Simulation summary

Calculations on the clean ZrN(100) surface with an adsorbed Bi_6 cluster (minimum-energy configuration found, non-reacted with the surface) with DFT (PBEsol) (remark: the same calculation in r2SCAN+rVV10 missed its lab check; the program warned about an electronic state; the flat form isn't level) yield a single-atom removal energy, referenced to an isolated adatom on the surface of -0.20 eV.
With r2SCAN+rVV10, we obtain for Nb_5 on O-terminated TiN(111), O filling every site of the next N layer (minimum-energy configuration found, non-reacted with the surface) (remark: this method missed its lab check; a larger cell may hold a lower, longer shape; rests on an intact structure that is metastable against reacting with the surface; an idealized termination) a single-atom removal energy, referenced to an isolated adatom on the surface of -0.11 eV.